Computed values

Within r²SCAN, NbV3S8 (Cm) is found to have a formation energy of -1.07 eV per atom.

Within r²SCAN, Ca2Au2O3 (P4/mmm, no. 123) is found to have a formation energy of -1.69 eV per atom.